Simulation summary

Q: What does DFT (LDA) give for a bilayer of α-In2Se3-type Al2Te3 (fourfold side up) on α-In2Se3-type Al2Te3 (fourfold side down) in AbBcA CaBbC stacking (anion positions in capital letters, lowest atomic plane first) (remark: not checked against measurements)?
A: The energy relative to AbBcA BcAaB stacking is 20.43 meV per unit cell, the vdW gap d_vdW (atomic plane to atomic plane) is 3.314 Å, the interlayer shear mode of rigid layers is 11.4 cm-1 and the LB mode frequency (rigid-layer approximation) is 21.7 cm-1.